{"formula": "non-crystalline Si0.66Ge0.24Ca0.1O1.9", "xc": "r2SCAN+rVV10", "remark": "a learned potential made the glass", "density [g/cm³]": 2.762, "Young's modulus [GPa]": 57.7, "mean coordination of the cations": 4.18, "mean bond length [Å]": 1.756, "formation energy [eV/atom]": -2.69}